Relaxed structures from a DFT study of these cases:
- an O vacancy with added H near the interface of SiO2 on the polar faces of 4H-SiC (model 3)
- an O vacancy near the interface of SiO2 on the polar faces of 4H-SiC (model 3)

They can include metastable forms and reference structures, such as a clean host or a free molecule. Learned potentials proposed many of the starting structures, and made any amorphous part.

A periodic cell (C91H9O61Si119, net moment 1 μB), relaxed in r2SCAN:
280
Lattice="11.0972 0 0 -0.4268 11.089 0 -0.2774 0.1456 26.3739" pbc="T T T"
C 4.126 4.5 0.597
C 3.274 7.489 0.581
C 0.039 0.058 0.738
C 8.032 0.792 0.663
C 5.032 1.531 0.691
C 1.962 2.189 0.744
C 10.132 3.017 0.721
C 7.138 3.769 0.668
C 1.157 5.225 0.737
C 5.508 9.649 0.666
C 9.3 5.972 0.784
C 6.314 6.714 0.75
C 0.335 8.178 0.783
C 8.511 8.988 0.814
C 2.417 10.415 0.831
Si 3.719 2.756 1.231
Si 9.774 1.269 1.268
Si 6.74 2.032 1.305
Si 0.729 3.502 1.33
Si 8.853 4.248 1.316
Si 5.853 4.986 1.299
Si 2.867 5.743 1.261
Si 8.032 7.208 1.338
Si 5.014 7.945 1.295
Si 4.191 10.89 1.276
Si -0.102 6.461 1.362
Si 2.03 8.663 1.369
Si 10.231 9.451 1.401
Si 7.175 10.188 1.364
Si 1.627 0.549 1.613
C 9.734 1.281 3.192
C 6.732 2.027 3.193
C 3.728 2.766 3.159
C 0.752 3.503 3.223
C 8.86 4.241 3.209
C 5.864 4.985 3.187
C 2.89 5.735 3.171
C -0.092 6.464 3.244
C 8.021 7.221 3.222
C 5.014 7.946 3.191
C 7.169 10.168 3.234
C 4.174 10.893 3.191
C 2.045 8.671 3.253
C 10.181 9.431 3.276
C 1.62 0.548 3.402
Si 6.306 0.304 3.846
Si 8.445 2.514 3.834
Si 5.443 3.261 3.818
Si 2.464 4.005 3.825
Si 7.582 5.48 3.834
Si 4.59 6.22 3.828
Si 6.729 8.438 3.846
Si 3.35 1.053 3.881
Si 0.316 1.797 3.903
Si 10.571 4.74 3.857
Si 1.616 6.949 3.867
Si 9.731 7.7 3.874
Si 3.749 9.174 3.857
Si 0.773 9.891 3.94
Si 8.884 10.658 3.869
C 6.31 0.301 5.739
C 8.445 2.517 5.733
C 5.453 3.261 5.718
C 2.472 4.004 5.73
C 10.581 4.743 5.75
C 7.587 5.48 5.73
C 4.597 6.222 5.725
C 6.731 8.435 5.739
C 3.34 1.05 5.767
C 0.329 1.791 5.782
C 1.62 6.956 5.758
C 9.728 7.7 5.763
C 3.75 9.18 5.752
C 0.77 9.906 5.811
C 8.877 10.654 5.76
Si 1.622 0.558 6.403
Si 9.721 1.29 6.387
Si 6.734 2.027 6.356
Si 3.753 2.777 6.372
Si 0.766 3.518 6.386
Si 8.872 4.247 6.36
Si 5.877 4.989 6.352
Si 2.898 5.726 6.373
Si -0.087 6.469 6.386
Si 8.017 7.206 6.368
Si 5.025 7.943 6.371
Si 2.051 8.676 6.407
Si 10.152 9.42 6.409
Si 7.166 10.157 6.375
Si 4.182 10.901 6.387
C 6.736 2.024 8.24
C 8.881 4.252 8.24
C 5.876 4.99 8.238
C 8.025 7.209 8.25
C 1.621 0.559 8.293
C 9.729 1.286 8.262
C 3.749 2.775 8.255
C 0.772 3.517 8.274
C 2.896 5.73 8.261
C -0.081 6.48 8.275
C 5.023 7.942 8.259
C 2.049 8.682 8.294
C 10.156 9.425 8.295
C 7.169 10.152 8.264
C 4.177 10.901 8.271
Si -0.092 0.063 8.929
Si 8.025 0.794 8.887
Si 5.025 1.544 8.891
Si 2.053 2.287 8.92
Si 10.155 3.008 8.887
Si 7.168 3.756 8.85
Si 4.165 4.494 8.89
Si 1.192 5.245 8.908
Si 9.308 5.982 8.886
Si 6.319 6.719 8.871
Si 3.32 7.445 8.919
Si 0.342 8.203 8.938
Si 8.454 8.923 8.92
Si 5.458 9.667 8.894
Si 2.473 10.409 8.922
C 7.171 3.761 10.713
C 6.327 6.726 10.746
C -0.092 0.068 10.827
C 8.027 0.787 10.767
C 5.022 1.545 10.782
C 2.057 2.293 10.828
C 10.154 3 10.767
C 4.156 4.496 10.781
C 1.188 5.25 10.803
C 9.324 5.986 10.769
C 3.315 7.44 10.828
C 8.464 8.916 10.828
C 5.458 9.663 10.781
C 2.473 10.412 10.822
C 0.35 8.219 10.852
Si 6.752 2.041 11.349
Si 8.88 4.249 11.348
Si 5.885 4.995 11.314
Si 1.615 0.566 11.44
Si 0.743 3.522 11.405
Si -0.079 6.489 11.444
Si 8.033 7.17 11.438
Si 5.037 7.931 11.395
Si 7.173 10.156 11.401
Si 4.188 10.903 11.411
Si 9.707 1.296 11.466
Si 3.775 2.785 11.473
Si 2.883 5.71 11.466
Si 2.065 8.695 11.486
Si 10.159 9.446 11.497
C 5.86 5.011 13.121
C 6.752 2.028 13.168
C 8.899 4.275 13.167
C 1.629 0.583 13.335
C 0.718 3.549 13.277
C -0.055 6.513 13.347
C 5.039 7.905 13.271
C 7.156 10.134 13.277
C 4.203 10.899 13.307
C 9.677 1.294 13.379
C 3.798 2.793 13.446
C 2.875 5.696 13.428
C 8.032 7.138 13.354
C 2.097 8.71 13.437
C 10.161 9.461 13.455
Si 6.345 0.361 13.798
Si 10.511 4.799 13.848
Si 6.756 8.376 13.843
Si 3.369 1.043 13.911
Si 0.28 1.822 13.905
Si 5.668 3.345 13.943
Si 7.527 5.296 13.918
Si 4.643 6.16 13.861
Si 8.332 2.685 14.039
Si 2.404 3.938 13.997
Si 1.637 6.982 14.034
Si 9.72 7.694 13.995
Si 3.868 9.172 13.974
Si 0.803 9.965 14.001
Si 8.804 10.679 13.993
C 7.095 3.862 15.164
O 6.434 0.527 15.428
O 10.271 4.981 15.484
O 4.812 5.998 15.484
H 9.72 7.676 15.479
O 6.708 8.274 15.472
O 3.341 0.884 15.572
O 2.018 3.625 15.639
O 4.213 9.159 15.629
O 8.493 10.686 15.646
O 1.667 7.085 15.697
O 0.984 10.142 15.682
Si 0.771 2.614 16.05
H 7.139 3.823 16.245
Si 5.564 8.758 16.503
Si 1.946 11.126 16.51
Si 7.135 11.101 16.46
O 1.379 1.338 17.114
Si 10.497 4.816 17.06
Si 4.722 6.069 17.079
O -0.21 3.228 17.212
Si 1.821 6.639 17.245
O 6.329 9.949 17.304
O 7.946 1.189 17.486
O 3.201 5.886 17.534
O 5.232 7.549 17.527
O 0.682 5.591 17.619
O 5.513 4.877 17.815
O 2.608 10.593 17.845
H 1.009 1.347 18.01
O 9.331 5.438 17.998
O 1.721 7.803 18.377
Si 7.602 1.664 18.966
O 7.014 3.166 19.02
Si 5.695 4.083 19.204
Si 9.592 6.189 19.437
O 10.458 7.58 19.442
Si 2.535 10.5 19.465
O 4.437 3.127 19.598
O 6.536 0.662 19.683
Si 0.86 8.156 19.712
O 8.991 1.634 19.81
O 1.113 9.779 19.836
O 3.811 9.61 19.906
O 8.129 6.579 19.979
O 2.973 0.933 20.055
O 10.385 5.087 20.345
O 5.92 5.168 20.383
O 5.855 7.829 20.494
Si 3.816 2.16 20.751
Si 6.738 6.504 20.788
Si 4.766 8.903 21.025
O 1.335 7.583 21.16
Si 6.265 0.57 21.289
Si 9.023 1.688 21.422
O 4.981 1.481 21.644
O 2.905 3.037 21.746
O 5.577 10.124 21.73
Si 10.337 4.472 21.84
O 9.38 3.176 21.9
O 10.108 0.649 22.002
O 7.569 1.221 21.992
O 3.785 8.116 22.025
O 2.777 5.681 22.093
Si 2.447 7.256 22.299
O 7.099 6.378 22.365
O 0.681 4.117 22.453
Si 2.285 4.237 22.634
O 9.647 5.589 22.756
O 8.741 9.631 23.254
Si 8.253 5.997 23.425
Si 9.499 11.052 23.451
O 2.003 7.596 23.854
O -0.124 11.027 24.108
O 2.714 4.171 24.207
O 8.655 7.275 24.305
Si 8.052 8.74 24.421
O 9.023 0.834 24.456
O 7.789 4.892 24.478
O 6.446 8.618 24.511
O 5.289 4.15 24.597
O 7.128 2.426 24.656
O 4.063 6.405 24.741
O 3.957 9.11 24.671
O 5.957 11.101 24.654
Si 3.162 7.734 25.048
Si 3.92 4.824 25.107
Si 7.587 0.992 25.189
Si 6.764 3.878 25.192
Si 5.381 9.675 25.188
Si 0.826 0.396 25.561
O 1.367 1.97 25.695
O 8.538 9.44 25.785
O 1.749 10.55 25.778
H 4.761 1.659 25.966
H 9.889 3.187 25.996
H 0.826 5.365 26.011
H 6.055 6.857 26.029
H 9.059 6.131 26.069
H 0.057 8.336 26.059

A periodic cell (C91H9O61Si119, net moment 1 μB), relaxed in r2SCAN:
280
Lattice="11.0972 0 0 -0.4268 11.089 0 -0.2774 0.1456 26.3739" pbc="T T T"
C 4.127 4.499 0.596
C 3.274 7.488 0.583
C 0.039 0.056 0.736
C 8.034 0.79 0.66
C 5.032 1.529 0.69
C 1.962 2.188 0.743
C 10.133 3.015 0.72
C 7.14 3.768 0.664
C 1.158 5.224 0.736
C 6.315 6.712 0.749
C 5.509 9.647 0.666
C 9.301 5.97 0.782
C 0.336 8.176 0.783
C 8.512 8.986 0.812
C 2.417 10.413 0.829
Si 3.719 2.755 1.229
Si 9.774 1.267 1.267
Si 6.741 2.031 1.302
Si 0.73 3.501 1.33
Si 8.854 4.246 1.315
Si 5.855 4.985 1.297
Si 2.868 5.742 1.261
Si 8.033 7.207 1.337
Si 5.015 7.944 1.295
Si 4.191 10.888 1.275
Si -0.101 6.459 1.361
Si 2.031 8.662 1.369
Si 10.232 9.449 1.4
Si 7.176 10.187 1.363
Si 1.628 0.547 1.611
C 9.735 1.278 3.191
C 6.733 2.025 3.19
C 3.729 2.764 3.157
C 0.753 3.501 3.222
C 8.86 4.239 3.207
C 5.865 4.982 3.186
C 2.891 5.732 3.171
C -0.091 6.461 3.243
C 8.022 7.219 3.221
C 5.015 7.944 3.19
C 7.17 10.166 3.232
C 4.175 10.891 3.19
C 2.046 8.669 3.253
C 10.182 9.429 3.275
C 1.62 0.546 3.4
Si 6.307 0.301 3.845
Si 8.445 2.512 3.833
Si 5.444 3.258 3.816
Si 2.465 4.002 3.825
Si 7.583 5.477 3.833
Si 4.591 6.218 3.827
Si 6.73 8.435 3.845
Si 3.351 1.05 3.88
Si 0.317 1.795 3.902
Si 10.571 4.738 3.856
Si 1.617 6.946 3.867
Si 9.732 7.698 3.874
Si 3.749 9.172 3.857
Si 0.774 9.889 3.94
Si 8.885 10.656 3.868
C 6.31 0.298 5.738
C 8.446 2.514 5.731
C 5.453 3.258 5.717
C 2.472 4.001 5.729
C 10.581 4.74 5.749
C 7.587 5.478 5.729
C 4.598 6.219 5.724
C 6.731 8.432 5.739
C 3.34 1.047 5.766
C 0.329 1.788 5.781
C 1.621 6.953 5.758
C 9.728 7.697 5.762
C 3.75 9.177 5.752
C 0.77 9.903 5.811
C 8.877 10.65 5.759
Si 1.622 0.554 6.403
Si 9.722 1.287 6.386
Si 6.734 2.024 6.356
Si 3.753 2.774 6.372
Si 0.766 3.514 6.385
Si 8.872 4.244 6.359
Si 5.877 4.986 6.351
Si 2.898 5.723 6.373
Si -0.087 6.466 6.386
Si 8.017 7.203 6.367
Si 5.025 7.94 6.371
Si 2.052 8.672 6.407
Si 10.152 9.417 6.409
Si 7.166 10.154 6.375
Si 4.182 10.898 6.387
C 6.735 2.02 8.239
C 8.881 4.248 8.239
C 5.875 4.987 8.237
C 8.025 7.205 8.249
C 1.621 0.554 8.293
C 9.729 1.282 8.261
C 3.75 2.772 8.254
C 0.772 3.513 8.273
C 2.897 5.726 8.261
C -0.081 6.477 8.274
C 5.023 7.939 8.259
C 2.049 8.678 8.295
C 10.156 9.421 8.295
C 7.169 10.149 8.263
C 4.177 10.897 8.271
Si 7.168 3.753 8.849
Si -0.092 0.058 8.929
Si 8.024 0.79 8.885
Si 5.024 1.54 8.892
Si 2.054 2.282 8.919
Si 10.155 3.004 8.884
Si 4.165 4.49 8.891
Si 1.193 5.241 8.907
Si 9.308 5.978 8.885
Si 6.319 6.715 8.871
Si 3.32 7.441 8.921
Si 0.342 8.2 8.939
Si 8.454 8.92 8.92
Si 5.458 9.663 8.894
Si 2.473 10.404 8.924
C 7.17 3.757 10.713
C 6.326 6.721 10.746
C -0.092 0.063 10.827
C 8.026 0.783 10.765
C 5.02 1.54 10.783
C 2.058 2.288 10.825
C 10.154 2.996 10.764
C 4.155 4.491 10.783
C 1.188 5.247 10.801
C 9.324 5.981 10.769
C 3.314 7.436 10.83
C 8.464 8.912 10.828
C 5.458 9.659 10.78
C 2.474 10.406 10.823
C 0.351 8.214 10.855
Si 6.75 2.036 11.347
Si 8.879 4.244 11.343
Si 5.884 4.991 11.315
Si 1.616 0.56 11.441
Si 0.746 3.517 11.396
Si -0.079 6.484 11.444
Si 8.032 7.167 11.436
Si 5.037 7.928 11.396
Si 7.172 10.151 11.401
Si 4.188 10.898 11.414
Si 9.706 1.292 11.461
Si 3.773 2.78 11.478
Si 2.882 5.707 11.467
Si 2.065 8.692 11.494
Si 10.159 9.442 11.501
C 5.858 5.006 13.123
C 6.75 2.023 13.166
C 8.898 4.268 13.165
C 1.629 0.579 13.329
C 0.72 3.542 13.264
C 5.04 7.901 13.273
C 7.157 10.13 13.277
C 4.205 10.893 13.306
C 9.673 1.292 13.376
C 2.873 5.692 13.432
C -0.057 6.503 13.352
C 8.032 7.132 13.352
C 2.096 8.707 13.446
C 3.793 2.787 13.456
C 10.162 9.456 13.458
Si 6.343 0.356 13.799
Si 10.519 4.781 13.825
Si 6.758 8.373 13.843
Si 3.368 1.03 13.93
Si 0.278 1.819 13.889
Si 5.663 3.338 13.942
Si 7.526 5.291 13.915
Si 4.642 6.158 13.861
Si 8.329 2.676 14.031
Si 2.398 3.934 14.003
Si 1.636 6.98 14.037
Si 9.718 7.689 13.991
Si 3.869 9.169 13.984
Si 0.804 9.969 14.026
Si 8.806 10.674 13.993
C 7.098 3.852 15.161
O 6.442 0.531 15.428
O 10.296 4.908 15.484
O 4.812 5.997 15.485
H 9.718 7.652 15.478
O 6.725 8.273 15.473
O 3.349 0.852 15.571
O 1.985 3.633 15.648
O 4.232 9.143 15.629
O 8.499 10.693 15.646
O 1.646 7.066 15.707
O 0.967 10.157 15.684
Si 0.855 2.488 16.043
H 7.133 3.814 16.243
Si 2.282 0.129 16.546
Si 5.58 8.761 16.504
Si 7.143 11.107 16.458
Si 10.473 4.919 17.048
O 1.33 1.355 17.104
Si 4.735 6.077 17.079
O 10.791 3.234 17.238
Si 1.831 6.642 17.253
O 6.345 9.953 17.305
O 7.955 1.204 17.484
O 3.215 5.904 17.546
O 5.259 7.549 17.53
O 0.711 5.547 17.624
O 5.52 4.878 17.81
O 2.579 10.602 17.831
O 9.317 5.518 17.984
H 10.754 2.771 18.091
O 1.692 7.788 18.39
Si 7.598 1.676 18.962
O 7.015 3.18 19.022
Si 5.686 4.09 19.203
Si 2.515 10.525 19.44
Si 9.568 6.227 19.46
O 10.444 7.6 19.47
O 4.431 3.136 19.591
O 6.547 0.669 19.68
Si 0.856 8.17 19.733
O 9.006 1.68 19.792
O 3.8 9.625 19.88
O 1.116 9.779 19.862
O 8.104 6.597 19.994
O 2.987 0.932 20.086
O 10.35 5.069 20.309
O 5.906 5.178 20.381
O 5.828 7.843 20.5
Si 3.814 2.17 20.751
Si 6.705 6.52 20.799
Si 4.74 8.932 21.01
O 1.317 7.563 21.172
Si 6.264 0.59 21.287
Si 9.038 1.691 21.414
O 5.003 1.527 21.644
O 2.904 3.054 21.743
O 5.561 10.146 21.722
Si 10.337 4.487 21.827
O 9.414 3.169 21.908
O 10.108 0.635 21.987
O 7.583 1.23 21.975
O 3.759 8.159 22.023
O 2.813 5.7 22.096
Si 2.446 7.268 22.303
O 0.692 4.177 22.431
O 7.069 6.387 22.374
Si 2.299 4.261 22.627
O 9.62 5.61 22.712
O 8.744 9.624 23.252
Si 8.237 6 23.416
Si 9.5 11.047 23.443
O 2.002 7.594 23.861
O -0.125 11.03 24.103
O 2.713 4.183 24.204
O 8.648 7.27 24.304
O 9.019 0.832 24.443
Si 8.051 8.738 24.42
O 7.797 4.88 24.463
O 6.445 8.618 24.51
O 5.291 4.155 24.594
O 7.125 2.422 24.653
O 4.069 6.41 24.744
O 3.956 9.111 24.674
O 5.957 11.1 24.652
Si 3.922 4.828 25.106
Si 3.162 7.735 25.052
Si 7.587 0.989 25.185
Si 6.765 3.876 25.187
Si 5.38 9.674 25.187
Si 0.825 0.395 25.558
O 1.368 1.969 25.693
O 8.54 9.437 25.783
O 1.748 10.549 25.776
H 4.761 1.657 25.965
H 9.89 3.185 25.995
H 0.828 5.364 26.011
H 6.056 6.857 26.028
H 9.06 6.129 26.067
H 0.059 8.334 26.059

A periodic cell (C91H9O61Si119, net moment 1 μB), relaxed in r2SCAN:
280
Lattice="11.0972 0 0 -0.4268 11.089 0 -0.2774 0.1456 26.3739" pbc="T T T"
C 4.128 4.501 0.598
C 3.277 7.49 0.582
C 0.042 0.058 0.74
C 8.035 0.793 0.664
C 5.034 1.532 0.692
C 1.964 2.19 0.746
C 10.134 3.018 0.722
C 7.141 3.771 0.668
C 1.159 5.226 0.738
C 5.511 9.65 0.668
C 9.302 5.973 0.785
C 6.317 6.714 0.752
C 0.338 8.179 0.785
C 8.514 8.988 0.815
C 2.42 10.416 0.834
Si 3.721 2.757 1.231
Si 9.776 1.269 1.269
Si 6.743 2.033 1.304
Si 0.731 3.503 1.331
Si 8.854 4.248 1.316
Si 5.855 4.987 1.298
Si 2.87 5.744 1.261
Si 8.034 7.209 1.339
Si 5.017 7.946 1.295
Si 4.194 10.891 1.277
Si -0.1 6.462 1.362
Si 2.033 8.664 1.369
Si 10.234 9.452 1.401
Si 7.178 10.19 1.364
Si 1.63 0.55 1.614
C 9.736 1.282 3.194
C 6.734 2.028 3.193
C 3.73 2.767 3.16
C 0.754 3.504 3.224
C 8.861 4.242 3.21
C 5.866 4.986 3.188
C 2.892 5.736 3.173
C -0.09 6.465 3.245
C 8.023 7.222 3.224
C 5.016 7.947 3.192
C 7.171 10.169 3.235
C 4.176 10.894 3.192
C 2.047 8.672 3.255
C 10.183 9.432 3.278
C 1.621 0.55 3.404
Si 6.308 0.305 3.846
Si 8.447 2.515 3.835
Si 5.445 3.261 3.818
Si 2.466 4.006 3.825
Si 7.584 5.481 3.834
Si 4.592 6.221 3.828
Si 6.731 8.439 3.846
Si 3.352 1.054 3.882
Si 0.318 1.799 3.903
Si 10.572 4.742 3.857
Si 1.618 6.95 3.867
Si 9.733 7.702 3.874
Si 3.751 9.176 3.857
Si 0.775 9.892 3.94
Si 8.886 10.659 3.87
C 6.311 0.302 5.74
C 8.447 2.518 5.734
C 5.453 3.262 5.719
C 2.473 4.005 5.731
C 7.588 5.481 5.731
C 4.598 6.223 5.726
C 6.732 8.437 5.74
C 3.34 1.052 5.768
C 0.33 1.793 5.784
C 10.582 4.745 5.751
C 1.621 6.957 5.76
C 9.729 7.701 5.764
C 3.751 9.182 5.753
C 0.771 9.908 5.813
C 8.878 10.655 5.762
Si 1.623 0.56 6.404
Si 9.722 1.292 6.389
Si 6.735 2.028 6.356
Si 3.753 2.778 6.372
Si 0.767 3.519 6.386
Si 8.874 4.248 6.361
Si 5.878 4.99 6.351
Si 2.898 5.727 6.373
Si -0.086 6.471 6.387
Si 8.018 7.207 6.367
Si 5.026 7.945 6.37
Si 2.052 8.678 6.407
Si 10.152 9.422 6.409
Si 7.167 10.159 6.375
Si 4.183 10.902 6.387
C 6.736 2.025 8.241
C 8.883 4.252 8.243
C 5.877 4.991 8.238
C 8.025 7.21 8.25
C 1.621 0.561 8.296
C 9.729 1.288 8.266
C 3.749 2.776 8.257
C 0.772 3.518 8.276
C 2.896 5.731 8.263
C -0.08 6.481 8.277
C 5.024 7.944 8.258
C 2.049 8.684 8.295
C 10.155 9.427 8.296
C 7.169 10.154 8.265
C 4.176 10.902 8.272
Si 7.169 3.756 8.849
Si -0.092 0.064 8.931
Si 8.025 0.794 8.889
Si 5.025 1.545 8.89
Si 2.052 2.288 8.922
Si 10.157 3.009 8.89
Si 4.166 4.496 8.888
Si 1.192 5.245 8.909
Si 9.307 5.983 8.886
Si 6.32 6.721 8.869
Si 3.321 7.448 8.916
Si 0.341 8.206 8.938
Si 8.454 8.925 8.921
Si 5.459 9.669 8.893
Si 2.472 10.411 8.924
C 7.172 3.76 10.711
C 6.327 6.727 10.745
C -0.093 0.07 10.831
C 8.026 0.787 10.77
C 5.022 1.546 10.782
C 2.055 2.296 10.833
C 10.156 3.001 10.775
C 4.156 4.497 10.781
C 1.186 5.25 10.809
C 9.322 5.987 10.77
C 3.314 7.445 10.825
C 8.463 8.917 10.83
C 5.457 9.666 10.78
C 2.47 10.415 10.824
C 0.349 8.221 10.851
Si 8.879 4.251 11.346
Si 5.889 4.995 11.309
Si 1.612 0.568 11.449
Si 6.751 2.04 11.351
Si 0.743 3.522 11.414
Si -0.082 6.494 11.443
Si 8.032 7.173 11.44
Si 5.038 7.934 11.391
Si 7.171 10.155 11.405
Si 4.185 10.904 11.412
Si 9.706 1.295 11.47
Si 3.775 2.785 11.468
Si 2.884 5.717 11.452
Si 2.061 8.699 11.486
Si 10.158 9.449 11.502
C 5.865 5.009 13.114
C 6.749 2.025 13.17
C 8.899 4.273 13.164
C 1.624 0.591 13.342
C 0.717 3.551 13.311
C -0.059 6.517 13.342
C 5.037 7.908 13.265
C 7.152 10.131 13.281
C 4.199 10.901 13.302
C 9.673 1.297 13.385
C 2.877 5.707 13.427
C 8.03 7.139 13.359
C 2.092 8.713 13.429
C 3.796 2.793 13.451
C 10.161 9.465 13.456
Si 6.339 0.357 13.802
Si 4.656 6.166 13.845
Si 3.364 1.035 13.933
Si 0.274 1.82 13.926
Si 5.674 3.346 13.945
Si 2.417 3.954 13.928
Si 10.501 4.81 13.854
Si 7.531 5.298 13.917
Si 6.751 8.375 13.853
Si 8.332 2.683 14.036
Si 1.626 6.996 14.027
Si 9.719 7.701 13.997
Si 3.86 9.176 13.97
Si 0.805 9.972 14.023
Si 8.8 10.675 14
C 7.102 3.863 15.163
O 6.43 0.518 15.43
O 10.232 5.018 15.475
O 4.847 5.982 15.464
H 9.72 7.685 15.48
O 6.683 8.253 15.482
O 3.354 0.88 15.573
O 4.201 9.151 15.614
O 8.482 10.675 15.649
O 1.976 3.631 15.688
O 1.642 7.087 15.693
O 0.998 10.142 15.675
Si 0.609 2.4 16.191
H 7.145 3.821 16.244
H 2.501 4.049 16.401
Si 2.304 0.12 16.541
Si 5.531 8.753 16.504
Si 7.124 11.086 16.467
Si 10.443 4.816 17.046
O 1.322 1.296 17.122
Si 4.715 6.049 17.054
O 10.743 3.222 17.207
Si 1.803 6.606 17.228
O 6.311 9.932 17.305
O 3.162 5.74 17.385
O 7.933 1.179 17.485
O 5.142 7.543 17.521
O 0.682 5.528 17.58
O 5.504 4.88 17.818
O 2.634 10.597 17.81
O 9.314 5.489 17.989
O 1.79 7.708 18.409
Si 7.605 1.665 18.965
O 7.022 3.173 19.003
Si 5.707 4.088 19.211
Si 9.596 6.216 19.435
O 10.492 7.584 19.412
Si 2.549 10.515 19.421
O 4.443 3.145 19.605
O 6.532 0.676 19.688
Si 0.896 8.142 19.711
O 8.99 1.636 19.805
O 1.151 9.752 19.807
O 3.825 9.61 19.872
O 8.145 6.627 19.992
O 3.019 0.919 20.073
O 10.377 5.1 20.332
O 5.949 5.184 20.373
O 5.855 7.845 20.492
Si 3.826 2.162 20.756
Si 6.747 6.529 20.791
Si 4.76 8.923 21.009
O 1.332 7.566 21.17
Si 6.27 0.587 21.296
Si 9.039 1.685 21.414
O 5.009 1.525 21.66
O 2.909 3.04 21.746
O 5.565 10.142 21.73
Si 10.342 4.479 21.827
O 9.4 3.173 21.892
O 10.12 0.646 22.001
O 7.588 1.216 21.994
O 3.781 8.136 22.015
O 2.81 5.686 22.094
Si 2.459 7.258 22.298
O 0.692 4.149 22.439
O 7.098 6.394 22.369
Si 2.296 4.245 22.627
O 9.64 5.588 22.746
O 8.746 9.63 23.256
Si 8.254 6.001 23.422
Si 9.505 11.051 23.448
O 2.014 7.592 23.856
O -0.12 11.023 24.11
O 2.713 4.179 24.206
O 8.663 7.275 24.308
Si 8.059 8.74 24.422
O 9.031 0.831 24.46
O 7.784 4.898 24.476
O 6.453 8.619 24.516
O 5.288 4.142 24.599
O 7.14 2.429 24.657
O 4.076 6.406 24.747
O 3.963 9.11 24.673
O 5.963 11.104 24.657
Si 3.169 7.733 25.048
Si 3.922 4.823 25.105
Si 7.594 0.992 25.187
Si 6.766 3.879 25.19
Si 5.386 9.676 25.187
Si 0.829 0.396 25.561
O 1.37 1.971 25.697
O 8.546 9.439 25.788
O 1.753 10.552 25.781
H 4.763 1.66 25.967
H 9.891 3.188 25.997
H 0.828 5.366 26.012
H 6.058 6.859 26.031
H 9.06 6.133 26.07
H 0.06 8.337 26.061
